When the reaction Ga(Me2amd)* + F* + H(Me2amd)(g) → Ga(Me2amd)2* + HF(g) (Me2amd = N,N'-dimethylacetamidinate) at a top Ga atom (originally bonded to 6 F) on GaF3 (01-12) facet at its site of sixfold coordination (2.01 nm² cell) is calculated with ωB97M-V//r2SCAN+rVV10 (remark: not checked against measurements; a state may be metastable), the ΔE_uptake of the ligand is 0.30 eV.
We ran r2SCAN+rVV10 on the etch step (*Sb)2(*SbH)GaCl → the surface without it + GaCl(g) (GaCl leaving; once the site has reacted with 1 HCl) on bare (110) facet of GaSb (1.58 nm² cell) (remark: it's only for a move to another site; the saddle may be that of another motion) and found that its Ga–Sb separation at the saddle point (shortest of 3 bonds broken in the reaction) is 2.93 angstrom, its Ga–Sb separation at the saddle point (longest of 3 bonds broken in the reaction) is 5.09 angstrom and its lower bound on the imaginary frequency of the transition state is 85 cm-1.
When a surface O atom (bonded to Ir, and to C of the adsorbate; 0.7 Å above the adsorbate-free surface's top heavy atom) beside reacted Co(CO)3(NO) (split into C2CoNO3 (on Ir) and CO (on Ir and O)) on Ir(111) slab with a p(2×2) array of O adatoms in threefold fcc positions (¼ monolayer) (coverage 0.98 per nm²) is calculated with PBEsol ΔSCF on r2SCAN+rVV10 geometries (remark: its lab check passed, but had no case like this; other products may be lower), the O 1s binding energy (referenced to the Fermi level, calibrated to one measured line) is 530.87 eV.
When the aqueous cleavage of the Si-N bond of Si(NH2)F2-N(SiH3)2 (a cluster model of silicon nitride) by F⁻ (3 further explicit waters, etchant at 1 mol/L, a second alternative to the lowest path found, associative path) is calculated with r2SCAN-D4/SMD//B3LYP-D4 (remark: this method missed its lab check; ωB97M-V's Si-N barriers are far below those from measured etch rates), the effective activation Gibbs energy at 25 °C (maximum rise above the lowest preceding minimum, reactants included) is 62.5 kJ/mol.
When Fe in an interstitial position (Fe_i) in monoclinic HfO2 in P21/c, monoclinic (net spin 3 μB at charge +1 and 2 μB at charge 0) is calculated with r2SCAN (remark: such energies were too low in their lab check), the vertical electron photoionization energy of the defect in charge state 0 is 1.85 eV.
We ran HSE06 on a substitutional Ca impurity at the Ga site (Ca_Ga) in α-GaN (charge +1, spin 1, about Cs symmetry) and found that its N↑ − N↓ summed over all Ca atoms is 0.09 electrons, its N↑ − N↓ summed over all Ga atoms is -0.05 electrons and its N↑ − N↓ summed over all N atoms is 1.96 electrons.
When the elementary step SiH3CH3* → SiH2CH3* + H* on δ-phase Ni2Si(100) in the b < a < c axis setting (Ni termination) with Cl pre-adsorbed at 5.7 per nm² (1.05 nm² cell) is calculated with r2SCAN+rVV10//rev-vdW-DF2 (remark: the same calculation in rev-vdW-DF2 missed its lab check on clean surfaces' barriers; the layer rearranges into a higher form than its reference, and a lower one may exist; the saddle is mainly another motion than the bond's breaking), the Ea of the reverse step, with the products adsorbed apart as the reference is 0.55 eV.
When a pair made of a substitutional Ga impurity at the Zr site and a substitutional Si impurity at the Zr site (Ga_Zr–Si_Zr) in monoclinic ZrO2 (charge 0, spin 1/2, about C1 symmetry, nucleus: O with 4 Zr at 2.15 to 2.36 Å, 2.51 Å from the atom with the most spin) is calculated with PBEsol on HSE06 geometries (remark: a lower, rearranged state exists), the isotropic ¹⁷O HFCC is -11.4 MHz, the A_dip(¹⁷O) (A∥ = A_iso + 2A_dip) is -8.13 MHz, the ¹⁷O nuclear quadrupole coupling e²Qq/h is -0.90 MHz and the net spin within the atom's Voronoi cell is 0.050 electrons.
We ran rev-vdW-DF2 on EtCp adsorbed on Rh(100) and found that its Bader charge on the adsorbate (net) is -0.16 e, its work function change upon adsorption at one adsorbate per 1.16 nm² is -0.87 eV and its largest harmonic frequency of the adsorbed species is 3088 cm-1.
When an O atom (bonded to 1 In and 2 Ga at 1.88 to 2.08 Å) in a-In–Ga–Zn–O with cation ratio In:Ga:Zn = 2:3:1 (defect-free, quenched sample 4) is calculated with r2SCAN (remark: such values missed their lab check; a learned potential made the glass), the ¹⁷O NMR quadrupolar coupling parameter C_Q is 5.09 MHz and the electric field gradient asymmetry parameter is 0.74.
We ran PBEsol on Mn in an interstitial position (Mn_i) in zincblende ZnS in F-43m, cubic (in the lowest form on its migration path) (remark: not checked against measurements) and found that its Ω_rel for q = +2 with EF at the valence-band maximum is 22.0 Å3 and its defect relaxation volume in charge state +2 at EF = E_CBM is 39.5 Å3.
We ran RPBE//rev-vdW-DF2 on MoO2(acac)2 adsorbed on Mo(110) precovered with 9.1 CO per nm² (1.75 nm² cell, acac: acetylacetonate) (remark: the same calculation in rev-vdW-DF2 missed its lab check on clean surfaces; an adsorbed state may be short-lived) and found that its ΔΔE_ads vs. clean surface (positive = weaker binding) is 3.18 eV.